Calculated properties

| compound | symmetry | system | theory | remark | surface energy σ [J/m^2] |
|---|---|---|---|---|---|
| (010) hafnium silicate surface | Cmmm | 13.0 Å thick | GGA-PBEsol | - | 1.27 |
| (100) Ag2 Al1 As2 Ga1 I2 surface | C2 | 15.3 Å thick | r²SCAN | doubtful: it includes the strain energy of another functional's geometry | 0.54 |